Computed values

compound	case	functional	remark	charge state with minimum formation energy at the In0.5Ga0.5As VBM [e]	favored charge state under n-type-limit conditions, E_F = E_C of In0.5Ga0.5As [e]
Ga dangling bond (backed by three As) with Si in place of the Ga near the interface of Al2O3 on In0.5Ga0.5As(110)	1.1 Å deep in In0.5Ga0.5As, from interface 1 at its top (110) face bordering Al2O3	r²SCAN	one site in one model; shallow levels aren't counted	1	0.00